Within r2SCAN meta-GGA, a vacancy on the Ga site near the interface of SiO₂ on both polar surfaces of GaN (3.3 Å into the GaN from interface 1, the Ga face, (0001), of GaN against SiO2, at a site bonded to 4 N) (remark: one site in one model; the defect moves or rebonds away from this site; the same calculation in HSE06 missed its lab check) is found to have a (+3/+2) charge transition level above the VBM of GaN of 0.37 eV and a (+2/0) charge transition level above the VBM of GaN of 0.07 eV. A Zn atom (bonded to 4 O; 3.06 Å from the defect) at interstitial H (charge -1; as H on metal; nearest metals Zn at 1.6 Å, Zn at 1.7 Å, Zn at 2.8 Å, Zn at 3.1 Å and Zn at 3.2 Å) in amorphous indium-zinc oxide (1:3 In:Zn) was studied in LAK on r²SCAN geometries (remark: such values missed their lab check; a learned potential made the glass; usually not the lowest form at this charge; includes a lasting rearrangement of the glass), where its ⁶⁷Zn C_Q equals 25.0 MHz. The band of the bend of CH bonded to two C and Pt (mixed with the bend of CH bonded to two C and Ir; C-C stretch of CH bonded to two C and Pt; the 2nd highest in wavenumber of 4 such; one mode per cell) at the reacting site after the step Pt(MeCp)Me3 → Pt(MeCp)Me2* + Me* on clean Ir(111) (1.0 nm² cell) was studied in r²SCAN+rVV10 (remark: such values missed their lab check in r2SCAN+rVV10; other bonds also changed, which the equation doesn't show; the product may have lower forms), where its band position (harmonic approximation) equals 1071 cm-1 and its ω_harm (D in place of H) equals 766 cm-1. Within r²SCAN+rVV10 + harmonic transition-state theory on rescaled r²SCAN geometries and vibrations, interstitial C diffusion in B₂Ta (P6/mmm) (in the fastest direction, within the (001) plane) (remark: not checked against measurements; the real crystal is probably full of vacancies, unlike this ideal one; most of the impurity would be trapped at vacancies, so a measured diffusivity would be lower) is found to have a log₁₀[D(100 °C)/(m² s⁻¹)] of -15.0, a log₁₀[D(400 °C)/(m² s⁻¹)] of -11.4, a log₁₀[D(800 °C)/(m² s⁻¹)] of -9.7, an apparent activation energy of the diffusion coefficient at 400 °C of 0.60 eV and a log10 D0 (D0 in m²/s, T = 400 °C) of -6.9. Within LAK on r²SCAN geometries, an O atom (bonded to 2 In, 1 Ga and 1 Zn; 3.21 Å from the defect) at interstitial H (charge -1; as H on metal; nearest metals In at 1.7 Å, In at 3.0 Å, Ga at 3.1 Å, Ga at 3.3 Å and Ga at 3.6 Å) in non-crystalline In–Ga–Zn oxide with [In]:[Ga]:[Zn] = 2:3:1 (remark: such values missed their lab check; a learned potential made the glass; usually not the lowest form at this charge) is found to have a ¹⁷O C_Q of -2.37 MHz. Within r2SCAN meta-GGA, a Li dopant on a Zn site complexed with an In dopant on a Zn site in OZn (charge 0) is found to have a Bader charge on a single O atom at 1.2 Å from the defect centre of -1.27 e, a Bader charge on a single O atom at 2.0 Å from the defect centre of -1.30 e, an avg. Bader charge (2 O sites, 2.7 Å from defect center) of -1.27 e, a Bader charge on a single Zn atom at 2.8 Å from the defect centre of 1.26 e, an avg. Bader charge (2 O sites, 3.1 Å from defect center) of -1.29 e and a Bader charge on a single O atom at 3.5 Å from the defect centre of -1.27 e. A Ge dopant on a Zr site complexed with a Ge dopant on a Zr site in monoclinic O₂Zr (P2₁/c) (charge -1, spin 1/2, about C1 symmetry, nucleus: Zr with 7 O at 2.05 to 2.27 Å, 3.64 Å from the atom with the most spin) was studied in HSE06 hybrid DFT (remark: this charge is never the stable one), where its quadrupole interaction constant eQV_zz/h for zirconium-91 equals -20.3 MHz, its ηQ equals 0.61, its local spin population from Voronoi analysis equals 0.009 electrons, its PAW-sphere s spin population of the atom equals 0.002 electrons, its p-projected spin magnetization within the atom's PAW sphere equals 0.001 electrons and its integrated d spin density inside the atomic PAW sphere equals 0.007 electrons. H in an interstitial position complexed with a Sc dopant on a Hf site in HfO₄Zr (Pc) (net spin 1 μB at charge +1 and 0 μB at charge 0, in a metastable form at charge +1) was studied in r2SCAN meta-GGA (remark: one charge would lose its carrier to a band; such energies were too low in their lab check), where its Eem^vert (e⁻ capture, initial q = +1) equals 3.66 eV. Within DFT (PBEsol), diffusion of In-site Zr via In vacancies in InP (path: the lowest for long-range travel, charge -2) is found to have a migration barrier of 1.45 eV. Ga on Si's site next to O on C's site in 4H-SiC (P63mc) (in its lowest form at each charge) was studied in HSE06 hybrid DFT (remark: not checked against measurements), where its lowest of the three principal elastic dipole components, charge -1, Fermi level pinned to the VBM (positive = lattice dilation) equals -2.2 eV, its intermediate principal value of the elastic dipole tensor (positive = expansive) for charge state -1, Fermi level at the VBM equals 9.7 eV and its largest eigenvalue of the defect force-dipole tensor at charge -1, with the Fermi level at the valence band edge (positive when the defect expands the lattice) equals 22.0 eV. Within HSE06 hybrid DFT, Au on Si's site next to Se on Si's site in diamond cubic Si (Fd-3m) (charge +1, spin 1, about C3v symmetry, nucleus: Au with 3 Si at 2.40 Å and 1 Se at 2.74 Å, part of the defect and with the most spin) (remark: transition-metal guests' couplings missed their lab check; the ground state is unsure; the orbital term is left out, and may be large) is found to have a ¹⁹⁷Au Fermi contact term a_iso of -54.5 MHz and an axial hyperfine constant b of the ¹⁹⁷Au nucleus (where A∥ = a + 2b) of -11.4 MHz. SiH₂* on Mo₃Si(110) (Si-terminated) with 17.7 F per nm² pre-adsorbed (1.35 nm² cell) was studied in rev-vdW-DF2 (remark: the surface itself rearranges; the layer rearranges into a higher form than its reference, and a lower one may exist; an adsorbed state may be short-lived), where its minimum bond length from adsorbed-species silicon to surface molybdenum equals 2.63 angstrom, its shortest Si-Si bond length at the adsorbate/surface interface equals 2.68 angstrom and its maximum Si–H bond distance in the adsorbate equals 1.49 angstrom. Within r2SCAN meta-GGA, a Ga dangling bond (backed by three As) near the interface of Al2O3 on In0.5Ga0.5As(110) (1.2 Å into the In0.5Ga0.5As from interface 1, the upper (110) face of In0.5Ga0.5As against Al2O3, total charge 0, reaction: Ga• + H2 → Ga-H + H) (remark: one path at one site in one model; the released atom ends up bonded, not free; not checked against measurements) is found to have a forward barrier height of 0.58 eV. substitutional Zr at the Ir site 0.6 Å below the Si-terminated IrSi(011) surface (axes b < a < c, Zr relaxes off the site) was studied in rev-vdW-DF2 (remark: this method missed its lab check on pure metals; reference state: a whole plane shifted sideways, so it may depend on the slab's size), where its energy of segregation from the corresponding site 3.5 Å deep to this site (negative if favorable) equals -0.17 eV. Within HSE06 on r²SCAN geometries, an O atom (bonded to 2 Ga and 2 Zn; 2.86 Å from the defect) at interstitial H (charge -1; as a hydroxyl; nearest metals Zn at 2.3 Å, Zn at 2.5 Å, Ga at 2.6 Å, Ga at 2.6 Å and Zn at 2.7 Å) in non-crystalline In–Ga–Zn oxide with [In]:[Ga]:[Zn] = 1:3:6 (remark: such values missed their lab check; a learned potential made the glass; it may ionize in a larger cell; metals trap two of the electrons, and in HSE06 such forms are almost never as stable as charge +1) is found to have a ¹⁷O C_Q of -3.37 MHz. Within r²SCAN+rVV10//rev-vdW-DF2, HCOOH* dissociation to HCOO* and H* on the Ru(101̄5) surface with 1.8 preadsorbed EtCp ligands per nm² (1.69 nm² cell) (remark: the same calculation in rev-vdW-DF2 missed its lab check on clean surfaces' barriers) is found to have a reverse activation energy relative to the separately adsorbed products of 2.09 eV. Within r²SCAN+rVV10, Mg and Sn co-doped wurtzite GaN (16.7% and 16.7% of cation sites, respectively) (stress-free, one quasi-random Ga32Mg8Sn8N48 cell) is found to have an average Born dynamical charge of Ga transverse to the c axis of 2.66 e, a Z*33(Ga), mean, with axis 3 along c of 2.77 e, an average Born dynamical charge of Mg transverse to the c axis of 1.85 e, a Z*33(Mg), mean, with axis 3 along c of 2.00 e, an average Born dynamical charge of Sn transverse to the c axis of 3.24 e and a Z*33(Sn), mean, with axis 3 along c of 3.49 e. A Bi dopant on a Si site in CN₄Si₂ (Aea2) was studied in r²SCAN with HSE06 band edges (remark: spin-orbit coupling matters here, and is left out; a charge may not be stable; an unsure finite-size correction; the carriers may be the host's own; the host's gap may be too narrow; this method missed its lab check), where its trap level Et − Ev (2-/3-) equals 5.74 eV and its trap depth Ec − Et (2-/3-) equals 0.03 eV. gaseous Zr(OMe)4(PH3) (name: tetramethoxo(phosphine)zirconium) was studied in ωB97X-D3(BJ), where its Hirshfeld charge q(Zr) equals 0.76 e, its lowest charge on any coordinated methoxy group from Hirshfeld population analysis equals -0.24 e, its most positive Hirshfeld partial charge on a single methoxide ligand equals -0.22 e and its Hirshfeld charge on PH3 equals 0.17 e. Mg on C's site next to Si on C's site in C (Fd-3m) (charge -1, spin 1/2, about Cs symmetry, nucleus: Si with 4 C at 1.83 to 1.94 Å and 1 Mg at 2.22 Å, part of the defect, 1.94 Å from the atom with the most spin) was studied in PBEsol on HSE06 geometries (remark: the isotropic part lacks core polarization), where its isotropic hyperfine interaction with the ²⁹Si nucleus equals -3.73 MHz and its axial spin-dipolar term b of the ²⁹Si A-tensor (A∥ = a_iso + 2b) equals -3.17 MHz. An O atom (of a hydroxyl; neighbours Ga at 1.84 Å (which has 4 O), Ga at 1.92 Å (5 O); H at 0.993 Å; 0.99 Å from the defect) at interstitial H (charge +1; as a hydroxyl; nearest metals Ga at 2.3 Å, Ga at 2.4 Å, Ga at 2.6 Å, Ga at 3.3 Å and Ga at 3.3 Å) in amorphous gallium-zinc oxide (2:1 Ga:Zn) was studied in r2SCAN meta-GGA (remark: not checked against measurements; a learned potential made the glass; without the cell's charged background, about 0.2 eV higher per unit of positive charge; with the core hole its sign may differ), where its O 1s BE shift (initial state only) vs. mean O BE of the defect-free film equals 0.52 eV and its initial-state O 1s core-level shift (CLS) from the same atom's binding energy in the pristine structure equals 0.57 eV. Within HISS, extra O atom at an interstitial site near the amorphous HfO₂/amorphous InGa₃Zn₂O₈ interface (0.0 Å into the amorphous HfO2 from interface 2, bonded to 2 O at charge +2, bonded to 2 Hf + 1 In + 1 Zn at charge -2) (remark: one site in one model; the glass itself may hold the carrier; its depth differs with its charge; the same calculation in HSE06 missed its lab check) is found to have a thermodynamic transition level ε(+2/+1) relative to the valence band maximum of amorphous InGa₃Zn₂O₈ of 0.82 eV. Within r²SCAN-D4//ωB97X-D3(BJ), the reactant complex of the gas-phase oxidative addition WCp2 + N2H4 → W(NH2)2Cp2 (triplet) (remark: not checked against measurements; strong spin-orbit coupling is left out) is found to have a H_rel (298 K, separated reactants as zero) of -16.1 kJ/mol. Within binary-encounter-Bethe (BEB) theory on G0W0 levels//ωB97X-D3(BJ), gaseous Bi(NMe2) (name: (dimethylamido)bismuth) (remark: not checked against measurements; a ground state's spin is unsure) is found to have a total EI cross section (8 eV) of 0.199 Å², a total EI cross section (10 eV) of 1.25 Å², a total EI cross section (12 eV) of 2.40 Å², a total EI cross section (15 eV) of 4.11 Å², a total EI cross section (20 eV) of 7.21 Å² and a total EI cross section (30 eV) of 11.2 Å². Within HSE06 hybrid DFT, Co on Ge's site in rutile GeO2 (P42/mnm) (charge 0, spin 1/2, about D2h symmetry, nucleus: O with 3 Ge at 1.86 to 1.91 Å, 3.46 Å from the atom with the most spin, mean of 4 alike) is found to have an isotropic part of the ¹⁷O hyperfine tensor of 0.36 MHz, an anisotropic part b of the ¹⁷O hyperfine interaction (A∥ = a_iso + 2b) of 0.27 MHz, a ¹⁷O quadrupole coupling constant of 7.92 MHz, a ηQ of 0.05 and a local spin population from Voronoi analysis of 0.000 electrons. Within rev-vdW-DF2 on r²SCAN+rVV10 geometries, one Ar atom in Zr₂Al₂O₇ (amorphous) (remark: not checked against measurements; a learned potential made the glass) is found to have a solution energy at the most stable site (relative to the free gas, negative if bound, median of 5 cells) of 1.44 eV. Fe on Zn's site in ZnInGaO4 (R3m) (ordered model, charge +1, 5 unpaired electrons, no free-carrier scattering, 1e20 defects/cm³) was studied in r²SCAN + T-matrix and Boltzmann transport (remark: this method missed its lab check on dopants that give free carriers; the defect's scattering is probably a little low; leaves out scattering by the defect's spin or reorientation; the real, disordered material conducts heat much less well), where its phonon thermal conductivity parallel to the c-axis at T = 300 K equals 16.8 W/(m·K). Within r²SCAN ΔSCF on HSE06 geometries, an O atom (bonded to 2 Al at 1.82 to 1.88 Å and 1 Ge at 1.86 Å; 2.0 Å from the defect's centre; 1.7 Å into the amorphous Al2O3 from the interface) at a Ge dangling bond (backed by three Ge) with added F (charge 0; 0.1 Å into the amorphous Al2O3 from the interface) in a stack of Al2O3 on Ge(001) (remark: atoms' shifts narrowly missed their lab check; one small model of the interface; includes a wider rearrangement of the stack) is found to have a ΔEB(O 1s) referenced to the average line position inside the a-Al₂O₃ layer without the defect of -0.19 eV. the splitting of Si(OSiH₃)(SiH₃)₂-SiH₃ (a cluster standing in for silicon buried under its native oxide film) at its Si-Si bond by HF₂⁻ dissolved in water (3 further explicit waters, etchant at 1 mol/L, associative path) was studied in ωB97M-V/C-PCM//B3LYP-D4 (remark: this method missed its lab check), where its complexation free energy at 25 °C (reactant complex minus separated reactants) equals 39.6 kJ/mol, its G(TS1) − ΣG(isolated reactants) at 25 °C (Si–F bond formation and 2 H transfers) equals 58.9 kJ/mol, its Gibbs free energy of the first intermediate (adduct) relative to the separated reactants at 25 °C equals 43.0 kJ/mol, its ΔG(separated reactants → Int2) at 25 °C, with the bond cleaved and a new substituent on the central atom equals 78.4 kJ/mol and its relative Gibbs energy of the post-reaction complex (25 °C, separated reactants as zero) equals -86.3 kJ/mol. The reaction GeH3C4H9(g) → GeH2C4H9* + H* (dissociative adsorption) at the two atoms of one dimer (bare Ge and bare Ge) on clean Ge(001)-2×1 (2.56 nm² cell) was studied in transition-state theory on rev-vdW-DF2//r²SCAN+rVV10 (remark: r2SCAN+rVV10 missed its lab check on barriers), where its log10(k/s⁻¹) from the adsorbed state at 300 °C equals 6.9, its log10(k/s⁻¹) from the adsorbed state at 400 °C equals 7.6 and its log10(k/s⁻¹) from the adsorbed state at 500 °C equals 8.2. Within binary-encounter-Bethe (BEB) theory on G0W0 levels//ωB97X-D3(BJ), gaseous MgH (name: magnesium monohydride) (remark: not checked against measurements) is found to have a Maxwellian electron-impact ionization rate coefficient at Te = 2 eV of 1e-15 m³/s, a Maxwellian electron-impact ionization rate coefficient at Te = 3 eV of 4.7e-15 m³/s, a Maxwellian electron-impact ionization rate coefficient at Te = 5 eV of 1.8e-14 m³/s and a Maxwellian electron-impact ionization rate coefficient at Te = 10 eV of 5.8e-14 m³/s. Within rev-vdW-DF2//r²SCAN+rVV10, the etch step (*O)3Si(OH) + HF(g) + NH3(g) → (*O)2SiF(OH) + *OH + NH3(g) (HF breaking the Si-O back bond, with NH3 as the proton's relay) on amorphous SiO₂ surface with 1.4 free OH/nm² (at the Si that starts bonded to O at 1.62, O at 1.63, O at 1.65 and O at 1.66 Å, whose 1.66 Å bond breaks, 1.45 nm² cell) (remark: r2SCAN+rVV10 missed its lab check on barriers; a higher saddle may lie on the way; one patch of a glass that a learned potential made; one site of one small amorphous model; other bonds change too; the saddle covers only a later part of the step; the saddle may be that of another motion; the surface is metastable, as it has a lower form) is found to have a largest forward energy span between any two states of the reaction profile, including desorption of 0.79 eV.